Simulation summary

- L21 Mn2SiTi: r2SCAN meta-GGA plasma frequency ωp 3.19 eV, r.m.s. Fermi speed 2.68 ×10⁵ m/s, λ × ρ0 13.2 ×10⁻¹⁶ Ω m², transport spin polarisation -100 %
- Co2Se8Ta11 (Pnnm): r2SCAN meta-GGA (remark: metallic, and in good metals electrons carry most of the heat) B/G 1.83, speed of longitudinal sound waves 3.63 km/s, shear wave velocity 2.04 km/s, average sound velocity 2.27 km/s, characteristic Debye temperature Θ 252 K, minimum lattice contribution to the thermal conductivity 0.60 W/(m·K)
- C2GaHf4Mg (P-6m2): r2SCAN meta-GGA V/N 17.2 A^3/atom
- CaMg4Zn (Pmma): r2SCAN meta-GGA mean atoms-in-molecules (AIM) basin volume for Ca 17.5 Å3, mean atoms-in-molecules (AIM) basin volume for Mg 18.4 Å3, mean atoms-in-molecules (AIM) basin volume for Zn 53.1 Å3
- C16H13BrN2O3 (Cc): r2SCAN+rVV10 energy spacing of the two uppermost valence bands 0.00 eV
- As2FeK2O8 (P-3): HSE06 hybrid DFT largest sphere-integrated Fe moment magnitude 3.46 Bohr magnetons
- Tl3Re2NBr10 (I4/mmm): r2SCAN+rVV10 mean net atomic charge of Tl from Bader analysis 0.75 e, mean net atomic charge of Re from Bader analysis 1.74 e, mean net atomic charge of N from Bader analysis -0.90 e, mean net atomic charge of Br from Bader analysis -0.48 e
- GaI4KTl2 (P2/m): r2SCAN+SOC spin-orbit-induced spin splitting in the valence band 0.00 meV, valence-band spin-splitting coefficient α 0.00 eV Å, CB spin splitting 0.00 meV, conduction-band spin-splitting coefficient α 0.00 eV Å